According to PBE+D3(BJ), the (001) facet of cuprostibite (Cu<sub>2</sub>Sb) (6.2 Å thick) (remark: doubtful) has a density of states within about 0.2 eV of the Fermi energy of 0.371 states/eV per atom.
According to PET-OMat-S (machine-learned potential), a Pd substitutional on Ag in MgAg<sub>2</sub>Al in Fm-3m (1 out of 16) has a substitutional energy of -1.39 eV.